Simulation summary

Formula; Symmetry; Theory; Result
MgPd6As2; C2/m; r²SCAN; "principal EFG component Vzz at the Mg site 1.84 ×10²¹ V/m²; quadrupole asymmetry parameter for magnesium 0.99; Mg NQCC (absolute value) 8.83 MHz; highest ν_NQR(Mg) 2.34 MHz; principal EFG component Vzz at the As site -5.51 ×10²¹ V/m²; quadrupole asymmetry parameter for arsenic 0.90"
Ba2CuO4; I4/mmm; r²SCAN; "principal EFG component Vzz at the Ba site 2.87 ×10²¹ V/m²; quadrupole asymmetry parameter for barium 0.00; Ba NQCC (absolute value) 16.4 MHz; highest ν_NQR(Ba) 8.18 MHz; principal EFG component Vzz at the Cu site 1.98 ×10²¹ V/m²; quadrupole asymmetry parameter for copper 0.00"
Ca2Ga2Sn2O9; Pbcn; r²SCAN; "principal EFG component Vzz at the Ca site 1.40 ×10²¹ V/m²; quadrupole asymmetry parameter for calcium 0.92; Ca NQCC (absolute value) 1.38 MHz; highest ν_NQR(Ca) 0.268 MHz; principal EFG component Vzz at the Ga site 2.79 ×10²¹ V/m²; quadrupole asymmetry parameter for gallium 0.85"
CaAg(SeO3)2; C2/c; r²SCAN; "principal EFG component Vzz at the Ag site 4.57 ×10²¹ V/m²; quadrupole asymmetry parameter for silver 0.87; principal EFG component Vzz at the Ca site -0.98 ×10²¹ V/m²; quadrupole asymmetry parameter for calcium 0.39; Ca NQCC (absolute value) 0.970 MHz; highest ν_NQR(Ca) 0.205 MHz"
Y8CAs4S3; R-3m; r²SCAN; "principal EFG component Vzz at the C site -0.35 ×10²¹ V/m²; quadrupole asymmetry parameter for carbon 0.00; principal EFG component Vzz at the S site -1.65 ×10²¹ V/m²; quadrupole asymmetry parameter for sulfur 0.27; S NQCC (absolute value) 2.77 MHz; highest ν_NQR(S) 1.40 MHz"
NaBaCrF6; P312; r2SCAN+U; "principal EFG component Vzz at the F site 7.71 ×10²¹ V/m²; quadrupole asymmetry parameter for fluorine 0.14"
C5H6N2O4; C2/c; r2SCAN+rVV10; "principal EFG component Vzz at the N site -2.54 ×10²¹ V/m²; quadrupole asymmetry parameter for nitrogen 0.02; N NQCC (absolute value) 1.25 MHz; highest ν_NQR(N) 0.948 MHz"
NaTl2InBr6; R-3; r2SCAN+rVV10; "principal EFG component Vzz at the In site 0.56 ×10²¹ V/m²; quadrupole asymmetry parameter for indium 0.00; In NQCC (absolute value) 10.4 MHz; highest ν_NQR(In) 1.73 MHz; principal EFG component Vzz at the Br site 22.8 ×10²¹ V/m²; quadrupole asymmetry parameter for bromine 0.00"
Ce2PaO4Se; P4/mmm; r2SCAN+U; "principal EFG component Vzz at the O site 0.45 ×10²¹ V/m²; quadrupole asymmetry parameter for oxygen 0.17; O NQCC (absolute value) 0.280 MHz; highest ν_NQR(O) 0.084 MHz; principal EFG component Vzz at the Se site -1.70 ×10²¹ V/m²; quadrupole asymmetry parameter for selenium 0.43"
K7CaLu2B15O30; R32; r²SCAN; "principal EFG component Vzz at the Ca site -4.16 ×10²¹ V/m²; quadrupole asymmetry parameter for calcium 0.00; Ca NQCC (absolute value) 4.10 MHz; highest ν_NQR(Ca) 0.879 MHz; principal EFG component Vzz at the Lu site -7.29 ×10²¹ V/m²; quadrupole asymmetry parameter for lutetium 0.00"
Ba2Ag3InBi4; P-4m2; r2SCAN+rVV10; "principal EFG component Vzz at the Ba site 1.34 ×10²¹ V/m²; quadrupole asymmetry parameter for barium 0.20; Ba NQCC (absolute value) 7.65 MHz; highest ν_NQR(Ba) 3.85 MHz; principal EFG component Vzz at the In site -8.85 ×10²¹ V/m²; quadrupole asymmetry parameter for indium 0.00"
Rb2YNpSe4; P2/m; r2SCAN+rVV10; "principal EFG component Vzz at the Y site 1.47 ×10²¹ V/m²; quadrupole asymmetry parameter for yttrium 0.01"
Fe2Rh; P4/mmm; r²SCAN; "principal EFG component Vzz at the Rh site 0.47 ×10²¹ V/m²; quadrupole asymmetry parameter for rhodium 0.00"
BaCaCuGe3; Fmmm; r²SCAN; "principal EFG component Vzz at the Ba site 3.65 ×10²¹ V/m²; quadrupole asymmetry parameter for barium 0.36; Ba NQCC (absolute value) 20.9 MHz; highest ν_NQR(Ba) 10.7 MHz; principal EFG component Vzz at the Ca site -0.50 ×10²¹ V/m²; quadrupole asymmetry parameter for calcium 0.43"
Ba6Rh2Au; C2/m; r²SCAN; "principal EFG component Vzz at the Rh site 2.28 ×10²¹ V/m²; quadrupole asymmetry parameter for rhodium 0.13"
NbMnPt6; P4/mmm; r²SCAN; "principal EFG component Vzz at the Nb site -0.14 ×10²¹ V/m²; quadrupole asymmetry parameter for niobium 0.00; Nb NQCC (absolute value) 1.06 MHz; highest ν_NQR(Nb) 0.176 MHz; principal EFG component Vzz at the Mn site 0.99 ×10²¹ V/m²; quadrupole asymmetry parameter for manganese 0.00"